Formula & Space group & Case & Theory & Remark & Result \\
\hline
PdPtSc$_2$ & - & (110)-oriented film, thickness ≈ 9 Å & HISS+SOC & doubtful & density of states within about 0.2 eV of the Fermi level 0.427 states/eV per atom \\
Cu$_2$NiSi & I$\bar{4}$m2, no. 119 & Va$_\text{Cu}^{0}$ center (site 2 of 2), 32-atom supercell, elemental reference states & LDA & doubtful: it includes the strain energy of another functional's geometry & formation energy 0.85 eV \\
Ag$_2$Al$_5$Cu$_2$Ni & Cm, no. 8 & - & HSE06 & - & computed band gap 0.00 eV \\
TaW2MoSe8 & P-6m2 & neutral Mo-on-Se antisite (site 2 of 4), 36-atom cell, from the pure elements & r²SCAN & doubtful: it includes the strain energy of another functional's geometry & formation energy 5.06 eV \\
Ba$_3$GeO$_2$SnSr$_3$ & R$\bar{3}$m, no. 166 & - & AM05 & - & volume 28.5 Å³ per atom \\
Hf$_5$S$_7$Se$_3$ & - & atomically thin sheet & HSE06 & - & computed widest gap near the Fermi level 1.769 eV; computed gap between filled and empty levels 1.769 eV \\
BiCaO$_6$Sb & P312, no. 149 & - & SCAN & - & hole mass (harmonic mean over directions) 3.461 m_e; energy of mixing from CaBi2O6 and CaSb2O6 in the P-31m structure 6.047 meV/atom \\
CsO$_2$Tl(11$\bar{2}$0) slab & R$\bar{3}$m, no. 166 & 5.3 Å thick layer & r²SCAN & - & computed smallest direct gap 2.137 eV \\